Computed values

non-crystalline In–Ga–Zn oxide with [In]:[Ga]:[Zn] = 3:2:1, O atom (bonded to 2 In and 2 Ga; 3.27 Å from the defect) at interstitial H (charge -1; as a hydroxyl; nearest metals Ga at 2.3 Å, Zn at 2.6 Å, In at 2.7 Å, Ga at 2.7 Å and Ga at 3.0 Å) by HSE06 on r²SCAN geometries (remark: such values missed their lab check; a learned potential made the glass; it may ionize in a larger cell; metals trap two of the electrons, and in HSE06 such forms are almost never as stable as charge +1) => ¹⁷O quadrupolar coupling constant C_Q 2.95 MHz
theta-Al2O3 in C2/m, Hf on Al's site next to interstitial H, charge -2, Cs symmetry, local vibrational mode: the highest of 3 by PBEsol at r²SCAN's lattice => harmonic vibrational frequency (100-site supercell, single k-point) 1622 cm⁻¹